{"compound": "(112̄0) W₂MoC₃ surface", "space_group": "R32, #155", "method": "RPBE", "remark": "on the W2Mo side of (11−20), nearest to C and W", "RPBE energy of N₂ fragments coadsorbed on neighboring sites [eV]": -1.48}
{"compound": "(1 3 1) ErNiSi₂ surface", "space_group": "Cmcm, #63", "method": "RPBE", "RPBE energy of N₂ fragments coadsorbed on neighboring sites [eV]": -1.11, "DFT-RPBE adsorption energy Ead of molecularly adsorbed N₂ [eV]": -0.40}
{"compound": "(1 1 1) PuFeC₂ surface", "space_group": "Amm2, #38", "method": "RPBE", "remark": "on the PuFe side of (111), nearest to C and Fe", "RPBE energy of N₂ fragments coadsorbed on neighboring sites [eV]": -0.78}
{"compound": "(1 1 0) Np₂NiC₂ surface", "space_group": "I4/mmm, #139", "method": "RPBE", "remark": "on (110), nearest to C and Np", "RPBE energy of N₂ fragments coadsorbed on neighboring sites [eV]": -1.41}
{"compound": "(0 0 1) PrFe₂P₂ surface", "space_group": "I4/mmm, #139", "method": "RPBE", "remark": "on the Pr side of (001), nearest to P", "RPBE energy of N₂ fragments coadsorbed on neighboring sites [eV]": -1.99}
{"compound": "(1 1 1) ThOs₂B₂ surface", "space_group": "Fddd, #70", "method": "RPBE", "remark": "on (111), nearest to B and Os", "RPBE energy of N₂ fragments coadsorbed on neighboring sites [eV]": -0.99}
{"compound": "(0 0 1) PrRu₂P₂ surface", "space_group": "I4/mmm, #139", "method": "RPBE", "remark": "on (001), nearest to P", "RPBE energy of N₂ fragments coadsorbed on neighboring sites [eV]": -0.68}
{"compound": "(1 1 1) TiAuAl₂ surface", "space_group": "P4/mmm, #123", "method": "RPBE", "remark": "on (111), nearest to Al", "RPBE energy of N₂ fragments coadsorbed on neighboring sites [eV]": -2.53}